First-principles data

Within DFT-PBEsol, ZnS (P6_3mc) (wurtzite phase, under uniaxial tensile stress in the [0001] direction) (remark: the same calculation in r2SCAN missed its lab check) is found to have a tensile σ_ideal (first true-stress peak) of 13.4 GPa.

Within DFT-r2SCAN, Si3N4 (P31c) (α-Si3N4-type, uniaxial tension along [0001], other stresses relaxed) (remark: this method missed its lab check) is found to have a tensile σ_ideal (first true-stress peak) of 61.6 GPa and a σ_ideal/E of 0.146.